First-principles data

ordered GeTe0.25Se0.75, freestanding sheet by PET-OMAD-S (machine-learned potential) -> formation energy -0.13 eV/atom
tetragonal ordered PtCuTe1.5S0.5 (space group #139) by r²SCAN -> formation energy -0.04 eV/atom
hexagonal ordered CdTe0.75Se0.25 (space group #186) by GGA-PBE (remark: doubtful: it includes the strain energy of another functional's geometry) -> formation energy -0.48 eV/atom
2H-WS2 (space group #194) by DFT-LDA (remark: doubtful: it includes the strain energy of another functional's geometry) -> formation energy -1.03 eV/atom; vs experiment: formation enthalpy -259.41 kJ/mol (298 K)
soda niter (NaNO3) by MACE-MPA-0+D3(BJ) (machine-learned potential) -> formation energy -1.18 eV/atom; vs experiment: formation enthalpy -467.85 kJ/mol (298 K)
orthorhombic ordered TaW0.5Mo0.5Si4 (space group #35) by optB88-vdW -> formation energy -0.20 eV/atom
orthorhombic Al3PAs2 (space group #44) by MACE-MPA-0 (machine-learned potential) -> formation energy -0.54 eV/atom
monoclinic TiSiGe (space group #13) by SevenNet-l3i5 (machine-learned potential) -> formation energy -0.52 eV/atom
cubic ZnO (space group #216) by GGA-PBEsol -> formation energy -1.46 eV/atom; vs experiment: ZnO (hexagonal, P63mc): formation enthalpy -83.36 kcal/mol (298 K)
monoclinic ordered BiSbSe0.5Te2.5 (space group #12), freestanding sheet, thickness 1 layer by r²SCAN+rVV10 (remark: doubtful: it includes the strain energy of another functional's geometry) -> formation energy -0.17 eV/atom
Li4H3O3Cl (space group P21/m) by SevenNet-0 (machine-learned potential) -> formation energy -1.66 eV/atom
Ni4AuCuSn2 (space group R-3m) by MACE-MPA-0 (machine-learned potential) -> formation energy -0.12 eV/atom